Computed values

## orthorhombic MoW<sub>2</sub>O<sub>9</sub> (Cmmm)
GGA-PBEsol results
remark: doubtful: the gap is so narrow that the bands may be inverted
m<sub>e</sub>*: 0.23 mₑ

## cubic BaPbZrSnO<sub>6</sub> (F-43m)
WC results
remark: doubtful
m<sub>e</sub>*: 0.38 mₑ

## In4Se3S (Cm), sheet, 1 layer
PBE+D3(BJ) results
m<sub>e</sub>*: 0.20 mₑ

## monoclinic Al<sub>4</sub>GeO<sub>8</sub> (C2/m)
r²SCAN results
m<sub>e</sub>*: 0.43 mₑ